Simulation summary

* rhombohedral In₂SrAs₂ (space group R3̄m, rhombohedral): r2SCAN meta-GGA theoretical band gap 0.0 eV